C15H10O6Zn in No. 13 by r²SCAN+rVV10 shifted to the HSE06 gap => refractive index at 589 nm (along c) 1.61, refractive index at 589 nm (along b) 1.97, refractive index at 589 nm (perpendicular to the bc plane) 2.11
Y-Mg-Ga compound Y5Mg4Ga in No. 123 by r2SCAN => width of hyperbolic range 0.00 eV, mean interband ε2 from 800 to 2500 nm 28